At the PBE level, Al2 Sn1 (Immm) ((010) in-plane biaxial strain of -0.8%) shows a volume of 20.6 Å^3/atom. According to PBEsol, S1 Sb1 Th1 (P4/nmm) has a volume of 24.1 Å^3/atom. According to PBE, Mg1 Sb2 Zr1 (R-3m) has a volume of 26.6 Å^3/atom. At the PBE+U level, Au1 Cs2 F6 Mn1 (Fm-3m) shows a volume of 18.0 Å^3/atom.